{"formula": "H2Se adsorbate on a bare m-HfO2(-111) slab", "case": "coverage 0.76 per nm², intact", "xc": "r2SCAN+rVV10", "remark": "not checked against measurements; at best metastable, as a reacted form is lower in r2SCAN+rVV10", "E_ad (negative values indicate attraction to the surface) [eV]": -0.70}
{"formula": "EtSH adsorbed on bare zinc-blende ZnS(110)", "case": "coverage 0.82 per nm², intact", "xc": "rev-vdW-DF2//r2SCAN+rVV10", "remark": "the same calculation in r2SCAN+rVV10 missed its lab check", "E_ad (negative values indicate attraction to the surface) [eV]": -0.93}
{"formula": "adsorbate cyclo[C(CH2)CHCHCHCH] on a HfN(100) slab with Hf and N both in the terminating layer", "xc": "RPBE//rev-vdW-DF2", "remark": "the same calculation in rev-vdW-DF2 missed its lab check", "adsorption energy, with more negative values meaning stronger binding [eV]": -1.99, "E_f (vs. CH4(g), H2(g)) [eV]": 6.44}
{"formula": "Co(tmeda)Cl2 adsorbed on Co/Si-terminated CoSi(100) precovered with 5.1 CH3 per nm²", "case": "1.56 nm² cell, tmeda: tetramethylethylenediamine", "xc": "RPBE//rev-vdW-DF2", "remark": "the same calculation in rev-vdW-DF2 missed its lab check on clean surfaces", "adsorption energy, with more negative values meaning stronger binding [eV]": 0.46, "coverage-induced change in adsorption energy from the clean surface (positive if weaker) [eV]": 1.60}
{"formula": "H2O on F-precovered Mo(321) (10.8 F/nm²)", "case": "1.11 nm² cell", "xc": "RPBE//rev-vdW-DF2", "remark": "the same calculation in rev-vdW-DF2 missed its lab check on clean surfaces", "adsorption energy, with more negative values meaning stronger binding [eV]": 0.03}
{"formula": "Al(CH3)Cl2 adsorbate on the CoAl(110) slab with mixed Al–Co termination and a pre-existing Al adlayer of 13.2 atoms/nm²", "case": "0.91 nm² cell", "xc": "optB88-vdW//rev-vdW-DF2", "remark": "the same calculation in rev-vdW-DF2 missed its lab check on clean surfaces; a bond is so stretched that an adsorbate may be little more than its pieces", "adsorption energy, with more negative values meaning stronger binding [eV]": -2.15}
{"formula": "cyclo[CH2CH2CH2CH2CH2] adsorbed on Co/Si-terminated CoSi2(110)", "xc": "RPBE//rev-vdW-DF2", "remark": "the same calculation in rev-vdW-DF2 missed its lab check", "adsorption energy, with more negative values meaning stronger binding [eV]": 0.21, "E_f (vs. CH4(g), H2(g)) [eV]": 4.32}
{"formula": "SiH4 on NiSi(111), Ni/Si-terminated, precovered with EtCp at 1.9 nm⁻²", "case": "1.54 nm² cell", "xc": "RPBE//rev-vdW-DF2", "remark": "the same calculation in rev-vdW-DF2 missed its lab check on clean surfaces; an adsorbed state may be short-lived", "adsorption energy, with more negative values meaning stronger binding [eV]": 0.12}
{"formula": "HBr adsorbate on an AlN(10-10) slab whose top Al each carry one F and whose top N each carry one H", "case": "coverage 1.08 per nm², intact", "xc": "HSE06-D3//r2SCAN+rVV10", "remark": "not checked against measurements", "E_ad (negative values indicate attraction to the surface) [eV]": -0.46}
{"formula": "Si2H6 adsorbed on Si-terminated C54-TiSi2(111) precovered with 3.9 (Cp) per nm²", "case": "1.82 nm² cell", "xc": "r2SCAN+rVV10//rev-vdW-DF2", "remark": "the same calculation in rev-vdW-DF2 missed its lab check on clean surfaces; the layer has a lower arrangement that the search missed", "adsorption energy, with more negative values meaning stronger binding [eV]": -0.36}
{"formula": "SiH2(NHtBu)2 adsorbed on fluorinated bixbyite Y2O3(111), with 3.1 bridging F per nm²", "case": "coverage 0.52 per nm², intact", "xc": "rev-vdW-DF2//r2SCAN+rVV10", "remark": "not checked against measurements", "E_ad (negative values indicate attraction to the surface) [eV]": -1.72}
{"formula": "SiH2(NHtBu)2 adsorbed on bare GaN(10-10)", "case": "coverage 0.55 per nm², intact", "xc": "RPBE-D3//r2SCAN+rVV10", "remark": "not checked against measurements; partly dissociated, with a bond stretched by over 18%", "E_ad (negative values indicate attraction to the surface) [eV]": -3.42}